| compound | space group | system | expt. | theory | result |
|---|---|---|---|---|---|
| Pd$_2$PtSi$_4$Ti | Pm | [010] axis strained uniaxially by -2% | - | PBEsol | length of lattice vector a 5.577 angstrom; lattice parameter b 3.395 angstrom; lattice constant c 6.266 angstrom; density 7.950 g/cm3; mean distance to the closest neighbouring atom 2.459 angstrom; shortest Si–neighbor distance in the first coordination shell 2.422 angstrom |
| Pt2SSe3 | P2/m | - | - | rev-vdW-DF2 | mean atomic volume 20.1 A^3/atom |
| Cl$_8$CuLi$_6$ | Fm$\bar{3}$m | - | - | LDA | magnetic moment per atom 0.07 μB/atom |
| ordered HfSe$_{0.5}$Te$_{1.5}$ | P3m1 | - | - | LDA | DOS within ~0.2 eV of E$_F$ 0.316 states/eV per atom |
| rock-salt PbTe | Fm$\bar{3}$m | +1.5% uniaxial deformation along [001], cell otherwise fixed | unstrained PbTe (Fm-3m): band gap 0.3 eV (298 K) | GW (G0W0@PBE) | calculated E$_g$ 1.17 eV |
| S$_8$Sn$_3$Zr | R$\bar{3}$m | - | - | PET-OMAD-S (machine-learned potential) | Voigt–Reuss–Hill shear modulus 27.62 GPa; Hill-averaged Young's modulus 67.54 GPa; elastic tensor component C$_{11}$ 84.59 GPa; elastic tensor component C$_{12}$ 23.53 GPa; elastic tensor component C$_{13}$ 17.01 GPa; elastic tensor component C$_{33}$ 81.66 GPa |
| In4GeO8 | C2/m | - | - | MACE-MPA-0 (machine-learned potential) | lowest optical phonon frequency at Γ (imaginary shown as negative) -49.65 cm-1 |
| Ta3SbO10 | Pm | - | - | TPSS | calculated direct band gap 2.420 eV |
| β-NaS | - | - | - | GW (G0W0@PBEsol) | calculated direct band gap 2.849 eV |
| Ti2SiGe | Pmmm | - | - | PBE | length of lattice vector a 3.667 angstrom; lattice parameter b 3.793 angstrom; lattice constant c 4.444 angstrom; density 5.278 g/cm3; mean distance to the closest neighbouring atom 2.638 angstrom; shortest Si–neighbor distance in the first coordination shell 2.638 angstrom |
| Si$_8$Ti$_2$VW | C222 | - | - | PBE | mean atomic volume 13.7 A^3/atom |
| NbO2 | I41/amd | - | NbO2 (I41/a): density 5.9 g/cm³ (X-ray) | PBEsol | length of lattice vector a 3.995 angstrom; lattice constant c 8.695 angstrom; density 5.978 g/cm3; mean distance to the closest neighbouring atom 1.998 angstrom |